HSE06 predicts that a substitutional magnesium atom (Mg(Si)) in Si (silicon) (charge +1, spin 3/2, about Td symmetry, nucleus: Si with 4 Si at 2.35 to 2.36 Å, 5.93 Å from the atom with the most spin, mean of 12 alike) (remark: the isotropic part lacks core polarization) has a ²⁹Si A-tensor principal component of least magnitude of -2.56 MHz, a ²⁹Si hyperfine parameter A2 (principal values ordered by magnitude) of -2.64 MHz and a largest-magnitude principal value of the ²⁹Si hyperfine tensor of -7.80 MHz.